Calculated properties

formula  system  theory  remark  isotropic ²⁹Si hyperfine coupling a [MHz]  axial ²⁹Si hyperfine coupling b (A∥ = a + 2b) [MHz]
silicon  Zn_Si-F_i pair, charge 0, spin 1/2, about Cs symmetry, nucleus: Si with 4 Si at 2.36 Å, 3.7 Å from the atom with the most spin, mean of 2 alike  HSE  the isotropic part lacks core polarization  -13.8  -3.90